crystal	space group	system	functional	remark	result
AuCuIr6Y8	I4/mmm	-	PBEsol	-	volume per atom 20 Å^3/atom
ordered Hf0.25Zr0.5Ti1.25N	Pmm2	niobium-for-titanium substitution (Nb_Ti) (site 4 of 4), 1 out of 15	r²SCAN+SOC	-	N(E) within ~0.4 eV of EF 0.472 states/eV per atom
(110) ordered AlP0.5Sb0.5 surface	I-42d	6.2 Å thin film	HSE12	-	theoretical VBM–CBM gap 0.9 eV
Ti2Zr2Hf3N7	C2/m	iron-for-titanium substitution (Fe_Ti), 16.7% Fe-doped	PBEsol+DMFT	-	largest local d moment surviving at long times in the paramagnet 2.683 μB; max. d-shell μ_inst 2.823 μB
InCr2Cl6	P-31m	-	r²SCAN+rVV10	doubtful: it includes the strain energy of another functional's geometry	ΔEf -1.4 eV per atom
BeHg4Se3Te2	Imm2	-	r²SCAN	-	a-axis lattice constant 4.287 Å; cell length b 4.327 Å; unit cell dimension c 31.41 Å; mass per unit volume 7.429 g/cm3; average nearest-neighbor distance 2.628 Å; average nearest-neighbor distance around Te (CN = 4) 2.733 Å
Pt2SnVSe8	C2/m	atomically thin sheet, number of layers: 1	r²SCAN+rVV10	doubtful: differences from other cells or methods may come from unequal k-meshes, smearings or other settings	spin polarization near EF 54.24 %
Al6RhGe2	P-62m	-	r²SCAN+SOC	-	ΔEf -0.3 eV per atom
AlYGe	I4/mmm	hafnium-for-yttrium substitution (Hf_Y), 1 out of 10	LDA	-	N(E) within ~0.4 eV of EF 0.441 states/eV per atom
Mg3Y3PdCu2	P-62m	-	r²SCAN	-	N(E) within ~0.2 eV of EF 0.967 states/eV per atom
MoNbN2	P-31m	-	PET-MAD-S 1.6 (machine-learned potential)	-	volume per atom 10 Å^3/atom
Cu2CdGeS3Se	Cm	(010) surface, 7.8 Å film	r²SCAN	-	VBM depth below vacuum 5.8 eV